compound	space group	theory	remark	magnetic moment [μB per atom]	measured
LaYTiO5	Pnma	HSE06 hybrid DFT	-	0.0	-
Nb5N8	Cmm2	r2SCAN meta-GGA	-	0.0	-
PdIn3	Pnma	r2SCAN meta-GGA	-	0.0	-
scheelite-type BiAsO4	-	r²SCAN+rVV10	-	0.0	-
W3Mo2N6	P63/mcm	r2SCAN meta-GGA	-	0.0	-
Li2Ag8Be5Ge4SiS20	C2	HSE06 hybrid DFT	-	0.0	-
Ta2VO3(AsO4)3	Cc	r²SCAN+D4	-	0.0	-
Ag3V4S8	Cm	r2SCAN meta-GGA	-	0.5	-
Hf2NbC3	P63mc	r2SCAN meta-GGA	-	0.0	-
zinc-blende CdTe	F-43m	r²SCAN+rVV10	-	0.0	-
LiGaSe2	P3m1	r²SCAN+rVV10	-	0.0	-
Hf4Nb4TlGe8Sb4Te4	Cmmm	r²SCAN+rVV10	-	0.0	-
Ag3TaTe2Se2	F-43m	r²SCAN+rVV10	-	0.0	-
Hg2Zr12N11	P-3m1	r2SCAN meta-GGA	-	0.0	-
Ba4La3Ge13	Cmcm	r2SCAN meta-GGA	-	0.0	-
Sc3CoSi2	Pnma	r2SCAN meta-GGA	the magnetic order is undecided	0.0	-
NbPd2Pt	I-4m2	r2SCAN meta-GGA	-	0.0	-
NaCa3MnMo3O16	P-4	r²SCAN+rVV10	-	0.0	-
Ba3Pb2O7	P42/mnm	r2SCAN meta-GGA	-	0.0	-
CoNi	R-3m	r2SCAN meta-GGA	-	1.3	Co0.5Ni0.5 (alloy, Fm-3m): saturation moment per atom = 1.14 μB
YScCoRuGa2	Pmc21	r2SCAN meta-GGA	-	0.0	-
Hf2Zr2Si7P	C2/m	r2SCAN meta-GGA	-	0.0	-
W4Re	I4/m	r2SCAN meta-GGA	-	0.0	-
ordered Mg0.5Cd0.5Co4B4	Pmmn	r2SCAN meta-GGA	-	0.0	-